- substitutional Ru on Si sites at the (112)[1-10] symmetric tilt grain boundary of C11b-MoSi2, preferred segregation site, areal solute density 1/0.82 nm⁻²: DFT (r2SCAN) smallest Ru-Si spacing around the Ru solute 2.30 Å, smallest Ru-Mo spacing around the Ru solute 2.62 Å, net atomic charge of the Ru solute (Bader) -0.61 e, Hirshfeld magnetic moment on the Ru solute atom 0.00 μ_B, Voronoi atomic volume of segregated Ru 15.4 Å³